Calculated properties

crystal; space group; system; method; remark; result
β-Ge3N4; P63/m; In substituting for Ge, 1 in 12; PBEsol+D3(BJ); -; calculated E_LUMO − E_HOMO 0.000 eV
WSSe; P-6m2; Bi dopant on a W site (Bi_{W}) (next to 6 S), 1 in 8; GFN1-xTB (tight binding); -; calculated E_LUMO − E_HOMO 0.000 eV
ScInGa2O6; R3; Cd dopant on an In site (Cd_{In}), 1 in 4; optB88-vdW; -; calculated E_LUMO − E_HOMO 0.000 eV
In3Ga3P2Sb4; P2; neutral In on the P site (In_{P}) (site 2 of 2), 24-atom cell; DFT (PBE); -; calculated E_LUMO − E_HOMO 0.000 eV
ordered InP0.25As0.75; Pmm2; -; DFT-LDA; -; calculated E_LUMO − E_HOMO 0.023 eV
BiSb5Te6; P3m1; Si substituting for Sb (site 3 of 5), 1 in 15; PBE+D3(BJ); -; calculated E_LUMO − E_HOMO 0.000 eV
In2CS; R3m; -; DFT-LDA; -; calculated E_LUMO − E_HOMO 0.000 eV
InGa3TeSe3; P1; Ge dopant on a Ga site (Ge_{Ga}) (site 5 of 6), 1 in 12; hybrid DFT (HSE06); doubtful: the step to a band edge, which was taken from another method's bands, may not hold here; calculated E_LUMO − E_HOMO 0.000 eV
PbCaTi2O6; Pmm2; F dopant on an O site (F_{O}) (site 2 of 4), 8.33% F; rVV10+U; -; calculated E_LUMO − E_HOMO 0.000 eV
ordered Ge0.125Si0.875; P-4m2; neutral interstitial O (O_{i}), under -3% of biaxial strain in the (001) plane, 32-atom cell; GFN1-xTB (tight binding); -; calculated E_LUMO − E_HOMO 0.175 eV
W2MoS3Se3; -; I dopant on a Se site (I_{Se}) (site 3 of 3) in a sheet, 11.1% I; PBE0@PBE; -; "calculated E_LUMO − E_HOMO 1.647 eV; total magnetic moment per cell 1 Bohr magnetons; largest on-site spin moment 0.576 Bohr magnetons"
Si6Ge3CSn2; P1; neutral C on the Ge site (C_{Ge}) (next to 1 C), 36-atom cell; DFT-LDA; -; calculated E_LUMO − E_HOMO 0.000 eV
YSc2N3; P2/m; O substituting for N (site 4 of 4), 1 in 12; DFT (PBEsol); -; calculated E_LUMO − E_HOMO 0.000 eV
In2Ga2Se3Te; P3m1; -; PBE+D3(BJ); -; calculated E_LUMO − E_HOMO 0.018 eV
Pb2Sn4S3Se3; Pm; neutral Pb on the S site (Pb_{S}) (site 3 of 3), 24-atom cell; DFT (r2SCAN); -; calculated E_LUMO − E_HOMO 0.000 eV
WMoS3Te; P3m1; -; LAK; -; calculated E_LUMO − E_HOMO 0.000 eV